Calculated properties

Fe4SbAs3S4 in No. 1
functional: DFT (PBEsol)
excess enthalpy over a mechanical mixture of P21/c FeSbS and P21/c FeAsS: 20.28 meV/atom